* trigonal calcium copper tin sulfide Ca7Cu16SnS16(10-10) surface (space group P-3m1, no. 164): r²SCAN surface energy 0.7 J m-2
* orthorhombic sodium magnesium telluride Na2MgTe2(211) surface (space group Ibam, no. 72): r²SCAN surface energy 0.3 J m-2
* orthorhombic NdZrIr intermetallic (space group Pnma, no. 62), (112) facet: r²SCAN surface energy 1.4 J m-2
* trigonal scandium iridium oxide Sc2IrO6(10-11) surface (space group P321, no. 150): r²SCAN surface energy 1.1 J m-2
* monoclinic silver manganese bromide AgMnBr4(001) surface (space group P21/c, no. 14): r2SCAN+rVV10 surface energy 0.1 J m-2
* cubic TbRuGa3 intermetallic (space group Pm-3m, no. 221), (110) facet: r²SCAN surface energy 1.5 J m-2
* tetragonal zinc indium selenide ZnIn2Se4(110) surface (space group I-4, no. 82): r2SCAN+rVV10 (remark: may be polar) surface energy 0.7 J m-2
* tetragonal nickel manganese oxide Ni18MnO20(103) surface (space group I4/mmm, no. 139): r2SCAN+U (remark: may be polar) surface energy 2.7 J m-2
* GdNi2Ge2 (space group I4/mmm), (001) surface: r²SCAN surface energy 1.5 J m-2
* cubic magnesium nickel carbide Mg2Ni4C(311) surface (space group Fd-3m, no. 227), spin polarization neglected: r²SCAN surface energy 0.5 J m-2
* HoRuGa3 (space group Pm-3m), (111) surface: PBEsol surface energy 1.6 J m-2
* Nb4GaB (space group P4/mcc), (100) surface: r²SCAN surface energy 2.5 J m-2
* Cs2TeO4 (space group Pnma), (100) surface: r2SCAN+rVV10 surface energy 0.3 J m-2
* La3Ni3Sb4 (space group I-43d), (411) surface, no spin: r²SCAN surface energy 0.9 J m-2
* Ta3AlN (space group Cmcm), (130) surface: r²SCAN surface energy 1.8 J m-2
* rhombohedral Sb2Se3 (space group R-3m), (01-15) surface: r2SCAN+D4 surface energy 0.3 J m-2
* Li4Ag4In (space group P-3m1), (11-21) surface: r²SCAN surface energy 0.8 J m-2
* orthorhombic barium germanide BaGe(010) surface (space group Cmcm, no. 63): r²SCAN surface energy 0.3 J m-2
* hcp Hf (space group P63/mmc), (11-22) surface: r²SCAN surface energy 2.2 J m-2
* CaAg8Mg15Ga8Te32 (space group I-4), (101) surface: r²SCAN surface energy 0.4 J m-2
* hexagonal Ta2Ni3Ru3 intermetallic (space group P-6m2, no. 187), (20-21) facet: r²SCAN surface energy 2.7 J m-2
* tetragonal Cu16Zn8Ge7SiS32(111) surface (space group P-42m, no. 111): r²SCAN (remark: may be polar) surface energy 0.6 J m-2
* LiPd2Be (space group Fm-3m), (100) surface: r²SCAN surface energy 1.5 J m-2
* Ba2CuWO6 (space group I4/mmm), (112) surface: r²SCAN surface energy 0.8 J m-2
* La16MgPd15Sb32 (space group I-42m), (101) surface: r2SCAN+rVV10 surface energy 1.0 J m-2
* orthorhombic ScZr2Co intermetallic (space group Pnma, no. 62), (301) facet, spin polarization neglected: r²SCAN surface energy 1.7 J m-2
* trigonal Hf2N2S(01-11) surface (space group P-3m1, no. 164): r2SCAN+rVV10 surface energy 1.4 J m-2
* orthorhombic YMg10Ag2 intermetallic (space group Fmmm, no. 69), (010) facet: r²SCAN surface energy 1.0 J m-2
* hexagonal hafnium indium carbide Hf3InC2(0001) surface (space group P63/mmc, no. 194): r²SCAN surface energy 1.9 J m-2
* Ba3PbSn12O16 (space group P-6), (11-20) surface: r²SCAN surface energy 0.4 J m-2
* tetragonal yttrium copper silicide YCu4Si3(101) surface (space group P4/mmm, no. 123): r²SCAN surface energy 1.4 J m-2
* monoclinic Zn2SnGeN4(010) surface (space group Pc, no. 7): r2SCAN+rVV10 surface energy 2.0 J m-2